Computed values

DFT-r2SCAN gives ZrVB3 (Cmcm) an absolute value of eQV_zz/h at the vanadium nucleus of 6.15 MHz and a V NQR frequency ν_NQR (highest line) of 1.27 MHz.

DFT-r2SCAN gives Ni2CuZn5 (I4/mmm) a principal component of the electric field gradient at the nickel site of -1.20 ×10²¹ V/m², an EFG asymmetry parameter η at the Ni site of 0.06, an absolute value of eQV_zz/h at the nickel nucleus of 4.69 MHz, a Ni NQR frequency ν_NQR (highest line) of 2.34 MHz, a principal component of the electric field gradient at the copper site of 3.11 ×10²¹ V/m² and an EFG asymmetry parameter η at the Cu site of 0.00.

r²SCAN+U predicts that double perovskite Sr2FeIrO6 (C2/m) has a g(E_F) of 0.23 per eV per atom.

DFT-r2SCAN predicts that FePd5 (Cmmm) has a distance between the nearest iron and palladium atoms of 2.68 Å and a nearest-neighbour Pd–Pd distance of 2.70 Å.